Simulation summary

## α-silicon nitride (P31c), S dopant on a N site (site 4 of 4), 1 out of 16
rev-vdW-DF2 results
remark: doubtful: the moment doesn't fit the electron count, so bands are partly filled on this k-mesh
net spin moment of the cell: 0.766 μB
largest spin moment on one atom: 0.050 μB